Computed values

Q: What does r2SCAN give for B₄CO₄ (space group I4̄, #82)?
A: The formation energy per atom is -1.88 eV atom⁻¹.

Q: What does MACE-MPA-0 (machine-learned potential) give for Mg2PbSnS4 (space group P2/m)?
A: The formation energy per atom is -0.89 eV atom⁻¹.

Task: estimate the r2SCAN result for titanium orthosilicate (space group I4̄m2, #119).
Answer: formation energy per atom -3.02 eV atom⁻¹

Q: What does MACE-MPA-0 (machine-learned potential) give for TiMo3Si2C6 (space group P3m1)?
A: The formation energy per atom is 0.15 eV atom⁻¹.

Q: What does PET-MAD-S 1.6 (machine-learned potential) give for Mg₃VRh₄ intermetallic (space group R3̄m, #166)?
A: The formation energy per atom is -0.57 eV atom⁻¹.

Q: What does r2SCAN give for Si2C3 (space group I-4m2)?
A: The formation energy per atom is 0.01 eV atom⁻¹.

When BaTiO3 (P4mm) is measured, the formation enthalpy is -1659.8 kJ/mol (298 K).
Task: estimate the PBEsol result for rhombohedral barium titanate.
Answer: formation energy per atom -3.26 eV atom⁻¹

Task: estimate the RPA@r2SCAN result for the scandium aluminum nitride ScAl₃N₄ (space group Pm, #6).
Answer: formation energy per atom -1.58 eV atom⁻¹

Q: What does LDA give for TaMo₇ intermetallic (space group Cmmm, #65) (remark: doubtful: it includes the strain energy of another functional's geometry)?
A: The formation energy per atom is -0.04 eV atom⁻¹.

Q: What does PBEsol give for Au2Si (space group Cmcm)?
A: The formation energy per atom is 0.01 eV atom⁻¹.

Task: estimate the vdW-DF-C09 result for BiSc₄Sb₃Te₄ (space group I4mm, #107) (remark: doubtful: it includes the strain energy of another functional's geometry).
Answer: formation energy per atom -0.83 eV atom⁻¹

Task: estimate the SevenNet-l3i5 (machine-learned potential) result for Be2PdO4 (space group Cmmm).
Answer: formation energy per atom -1.19 eV atom⁻¹

Q: What does PBEsol give for VY₂PO₈ (space group I4̄m2, #119)?
A: The formation energy per atom is -3.11 eV atom⁻¹.

Task: estimate the r2SCAN result for HfMoGa intermetallic (space group I4mm, #107).
Answer: formation energy per atom -0.24 eV atom⁻¹

Task: estimate the r2SCAN+rVV10 result for Al₃B₂P₅ (space group Imm2, #44).
Answer: formation energy per atom -0.44 eV atom⁻¹

Q: What does r2SCAN+rVV10 give for YMn2SiP (space group I4mm)?
A: The formation energy per atom is -0.88 eV atom⁻¹.

Task: estimate the TM result for Ti2PtPdGa2 (space group P-6m2).
Answer: formation energy per atom -0.77 eV atom⁻¹

Q: What does HSE06 give for YZr₂Au intermetallic (space group P4mm, #99)?
A: The formation energy per atom is -0.33 eV atom⁻¹.

Q: What does LDA give for the titanium palladium indium carbide Ti₄PdInC₂ (space group P6̄m2, #187)?
A: The formation energy per atom is -0.75 eV atom⁻¹.

Q: What does HSE06 give for the manganese iron zinc nitride MnFe₂ZnN (space group P4/mmm, #123)?
A: The formation energy per atom is -0.07 eV atom⁻¹.

Task: estimate the PET-OMAD-S (machine-learned potential) result for the hafnium niobium ruthenium nitride HfNb₃Ru₂N₆ (space group P3m1, #156).
Answer: formation energy per atom -0.63 eV atom⁻¹

Q: What does PBEsol give for Ir₃PtCu₄ intermetallic (space group P4/mmm, #123)?
A: The formation energy per atom is 0.19 eV atom⁻¹.

Q: What does PBEsol+D3 give for NaAgCdSnS4 (space group I-4) (remark: doubtful: it includes the strain energy of another functional's geometry)?
A: The formation energy per atom is -0.61 eV atom⁻¹.

Task: estimate the r2SCAN-L result for MgCd₂SeTe₂ (space group Imm2, #44).
Answer: formation energy per atom -0.77 eV atom⁻¹

Q: What does r2SCAN+SOC give for Ti2Zn3Ga (space group Pmm2) (remark: doubtful: it includes the strain energy of another functional's geometry)?
A: The formation energy per atom is -0.32 eV atom⁻¹.

Task: estimate the r2SCAN+rVV10 result for MoIr3 (space group P63/mmc).
Answer: formation energy per atom -0.35 eV atom⁻¹

Q: What does HSE06 give for WPt₂ intermetallic (space group Immm, #71)?
A: The formation energy per atom is -0.41 eV atom⁻¹.

Task: estimate the PET-MAD-S 1.6 (machine-learned potential) result for AgAl₃ intermetallic (space group P2₁/m, #11).
Answer: formation energy per atom -0.02 eV atom⁻¹

Task: estimate the SevenNet-l3i5+D3(BJ) (machine-learned potential) result for Y₂SeO₅ (space group Aem2, #39).
Answer: formation energy per atom -2.61 eV atom⁻¹

Q: What does MACE-MPA-0 (machine-learned potential) give for Ba2ScSbO6 (space group Fm-3m)?
A: The formation energy per atom is -2.82 eV atom⁻¹.

Task: estimate the MACE-MPA-0 (machine-learned potential) result for WMoRhPt intermetallic (space group Pmmm, #47).
Answer: formation energy per atom -0.23 eV atom⁻¹

Task: estimate the HSE06 result for SnPb₅S₄Se₂ (space group P3̄m1, #164).
Answer: formation energy per atom -0.54 eV atom⁻¹